DFT-r2SCAN run on rhombohedral Ti2CO in No. 166 finished: solar-weighted absorptance of a planar surface = 39 %, −Re(ε)/Im(ε) at a wavelength of 450 nm = 0.00, optical reflectivity at a wavelength of 450 nm = 29 %, 450 nm reflectivity contrast between light polarizations = 17 points
DFT-r2SCAN run on MgGa2 in P63/mmc finished: solar-weighted absorptance of a planar surface = 35 %, −Re(ε)/Im(ε) at a wavelength of 633 nm = 0.00, optical reflectivity at a wavelength of 633 nm = 72 %, T_vis (daylight, 10 nm thick film) = 5 %
DFT-r2SCAN run on hexagonal CaZnGa in No. 187 finished: solar-weighted absorptance of a planar surface = 35 %, −Re(ε)/Im(ε) at a wavelength of 633 nm = 0.43, optical reflectivity at a wavelength of 633 nm = 73 %, T_vis (daylight, 10 nm thick film) = 29 %, 633 nm reflectivity contrast between light polarizations = 20 points, middle principal plasma frequency normalised by the highest = 0.57
DFT-r2SCAN run on FeB-type HfB in Pnma finished: solar-weighted absorptance of a planar surface = 51 %, −Re(ε)/Im(ε) at a wavelength of 633 nm = 0.00, optical reflectivity at a wavelength of 633 nm = 42 %, 633 nm reflectivity contrast between light polarizations = 15 points, middle principal plasma frequency normalised by the highest = 0.61